## Ni2Cu3Cd4Zn3 (Amm2)
r2SCAN+rVV10 results
formation energy from the elements: -0.09 eV/atom

## hexagonal Fe$_2$Pa (P6$_3$/mmc)
r2SCAN results
magnetization M: 1.19 μB per atom